compound  system  method  remark  result
amorphous phase of In-Ga-Zn-O with 3:1:2 cation stoichiometry  O atom (bonded to 2 In and 1 Ga; 3.01 Å from the defect) at an O vacancy holding two H (charge 0; as two H on metals; the missing O was bonded to 1 In and 2 Zn; nearest metals Zn at 2.0 Å, In at 2.0 Å, Zn at 2.3 Å, In at 3.2 Å and Ga at 3.5 Å)  DFT-r2SCAN  such values missed their lab check; a learned potential made the glass  oxygen-17 quadrupolar coupling C_Q 4.69 MHz; EFG asymmetry parameter η 0.18
amorphous phase of In-Ga-Zn-O with 3:1:1 cation stoichiometry  O atom (bonded to 3 In and 1 Zn at 2.03 to 2.22 Å), pristine, quenched model 8  HSE06 on r²SCAN geometries  such values missed their lab check; a learned potential made the glass  oxygen-17 quadrupolar coupling C_Q 2.38 MHz